Simulation summary

compound; space group; theory; result
C3H14Cl5N; Cc; r2SCAN+rVV10 shifted to the HSE06 gap; "RI at 589 nm (along b) 1.60; refractive index at 589 nm in a direction 6° from the a axis 1.60; index of refraction at 589 nm almost perpendicular to the ab-plane 1.61"
ZrTi2Pd4Sb4; I-42m, tetragonal; r2SCAN shifted to the HSE06 gap; "RI at 589 nm (polarization ⊥ c) 5.60; index of refraction for c-polarized light (589 nm) 4.79"
HoBr2Cl; C2/m; r2SCAN+rVV10 shifted to the HSE06 gap; "principal refractive index at 589 nm (axis inclined 40° to c) 1.83; RI at 589 nm (along b) 1.85; refractive index at 589 nm in a direction 20° from the a axis 1.89"
KLuP2S6; P-1, triclinic; r2SCAN shifted to the HSE06 gap; "refractive index at 589 nm in a direction 49° from the a axis 2.22; refractive index at 589 nm in a direction 43° from the a axis 2.31; principal refractive index at 589 nm (axis inclined 39° to c) 2.46"
K2Sn(SH)6; R-3, rhombohedral; r2SCAN+rVV10 shifted to the HSE06 gap; "RI at 589 nm (polarization ⊥ c) 2.03; index of refraction for c-polarized light (589 nm) 2.07"
SrTeS3; P212121, orthorhombic; r2SCAN+rVV10 shifted to the HSE06 gap; "refractive index for 589 nm light polarised parallel to the a-axis 3.08; RI at 589 nm (along b) 3.01; index of refraction for c-polarized light (589 nm) 3.03"
Ba2Cu(BO3)2; C2/m, monoclinic; r2SCAN shifted to the HSE06 gap; "refractive index at 589 nm in a direction 27° from the a axis 1.75; principal refractive index at 589 nm (axis inclined 52° to c) 1.77; RI at 589 nm (along b) 1.99"
C13H9Fe2NO6S; P-1, triclinic; r2SCAN+rVV10 shifted to the HSE06 gap; "principal refractive index at 589 nm (axis inclined 19° to c) 1.91; refractive index n at 52° from [010] (λ = 589 nm) 1.99; refractive index at 589 nm in a direction 31° from the a axis 2.14"